{"compound": "2H-aluminum nitride", "system": "N self-interstitial, charge +1, spin 1, about Cs symmetry, nucleus: Al with 4 N at 1.84 to 1.90 Å, 1.9 Å from the atom with the most spin", "method": "PBEsol on HSE06 geometries", "²⁷Al nuclear quadrupole coupling constant (NQCC) [MHz]": 12.3, "Voronoi spin population of the atom [electrons]": 0.033}